We ran r2SCAN on monoclinic Ca5Pt2(110) (C2/c) (terminated by Ca over Pt) and found that its surface energy γ is 0.77 J m⁻².